DFT results

monoclinic Y4RuAu (C2/c) by DFT (r2SCAN) => permittivity at 633 nm (ε1) -0.89, permittivity at 633 nm (ε2) 14
hexagonal AuNbS2 (P-6m2) by DFT (r2SCAN) => mean Bader charge (Au) 0.18 e, mean Bader charge (Nb) 1.53 e, mean Bader charge (S) -0.85 e
triclinic CoAu2(CN)8·8H2O (P-1) by r²SCAN+rVV10 => electron mass (along [101]) 9.1 m_e
MnCoGa2 (P4/mmm) by DFT (r2SCAN) => mean Bader charge (Mn) 0.30 e, mean Bader charge (Co) -0.35 e, mean Bader charge (Ga) 0.02 e